First-principles data

r2SCAN + one-dimensional multiphonon theory with HSE06 coupling run on HfZrO4 (HZO) (Pc), pair made of H in an interstitial position and Al substituting for Zr (H_i–Al_Zr), net spin 1 μB at charge -1 and 0 μB at charge -2, in a metastable form at charge -1 (remark: one charge is never the lowest (negative U); from an extrapolated curve; such values missed their lab check badly, and real capture can be far faster) finished: direct nonradiative multiphonon electron capture cross section at T = 300 K, initial charge state -1 = 1.5e-16 cm²
HSE06 + one-dimensional multiphonon theory run on beta-gallium(III) oxide (C2/m), Bi substituting for Ga (BiGa), on the Ga site with 6 O neighbours at a mean 2.00 Å, net spin 1 μB at charge +1 and 0 μB at charge 0 (remark: from an extrapolated curve; other routes probably dominate; such values missed their lab check badly, and real capture can be far faster) finished: direct nonradiative multiphonon electron capture cross section at T = 300 K, initial charge state +1 = 6.1e-16 cm², direct nonradiative multiphonon electron capture cross section at T = 150 K, initial charge state +1 = 3.9e-16 cm², direct nonradiative multiphonon electron capture cross section at T = 450 K, initial charge state +1 = 1.4e-15 cm², electron capture coefficient Cn at 300 K by direct multiphonon capture, initial charge state +1 = 1.4e-08 cm³/s, local Arrhenius activation energy of the electron-capture cross-section σn at about 300 K, trap charge +1 before capture = 0.04 eV